Simulation summary

Hf2MnCo3 [R-3m], Ir substituting for Co, 1 in 12; HSE06 hybrid DFT (remark: doubtful: it includes the strain energy of another functional's geometry); substitution energy E_sub: -1.68 eV
BaMgO2 [Pnma], (001) surface, 12.0 Å film; WC; E_vac − E_CBM: 1.64 eV
SrAg2GaSi [I4mm], (100) surface, 6.7 Å film; SOGGA; work function φ: 3.75 eV
CaAuSb [P63mc], (10-10) surface, 8.1 Å film; DFT (PBEsol); E_vac − E_CBM: 4.20 eV
W2N3 (ditungsten trinitride) [P63/mmc, hexagonal], P dopant on a N site (3-fold site), 1 in 24; DFT-LDA (remark: doubtful: it includes the strain energy of another functional's geometry); substitution energy E_sub: -0.14 eV
O6SnSrTe [P312, trigonal]; DFT (PBEsol) (remark: without LO-TO splitting); highest phonon wavenumber at q = 0 (without LO–TO splitting): 660 cm-1
ordered Mg0.5Zn0.5O [Pmc21, orthorhombic], (010)-oriented surface, 11.2 Å film; DFT (PBEsol); E_vac − E_CBM: 3.49 eV
Cu3RuY4 [P4/mmm, tetragonal], (110)-oriented surface, 4.8 Å film; DFT (PBEsol); work function φ: 3.22 eV
GeSiSn [P-3m1, trigonal], neutral Si-on-Sn antisite defect, 24-atom cell; HSE06 hybrid DFT; N(E) within ~0.4 eV of E_F: 0.128 states/eV per atom
BaNb6O9Zn [Pmm2, orthorhombic], middle pair; r2SCAN meta-GGA; N(E) within ~0.4 eV of E_F: 0.274 states/eV per atom
B2Nb3 [P4/mbm, tetragonal], Se dopant on a B site, 1 in 12; r2SCAN meta-GGA; substitution energy E_sub: 1.53 eV
In2S (diindium sulfide) [P21/m, monoclinic]; r2SCAN meta-GGA; N(E) within ~0.4 eV of E_F: 0.209 states/eV per atom; arithmetic mean of the Voigt and Reuss shear moduli: 22.94 GPa; Hill-averaged Young's modulus: 58.38 GPa; VRH Poisson's ratio: 0.272; aggregate compressional wave velocity V_P: 3.537 km s⁻¹; transverse wave speed c_T in a polycrystalline solid: 1.979 km s⁻¹